Simulation summary

When Mg2AgAlSe4 (I-42m) (+0.8% biaxial strain in the (001) plane) is calculated with r²SCAN, the frequency of the lowest Γ-point optical mode (negative values denote imaginary frequencies) is 47.92 1/cm, the mean clamped-ion dielectric constant is 5.044, the n_∞ (orientational average) is 2.246 and the double refraction (n_e − n_o) is -0.064.